Computed values

Formula  Case  Theory  Perpendicular height of chlorine measured from the outermost atoms of the clean surface [angstrom]  Shortest Cl–Si distance [angstrom]  Shortest Cl–Co distance [angstrom]  Cl Bader charge [e]
chlorine atom adsorbed on the Co/Si termination of CoSi(100)  Cl at its most stable site, 1.3 atoms/nm²  rev-vdW-DF2  1.99  2.24  2.38  -0.64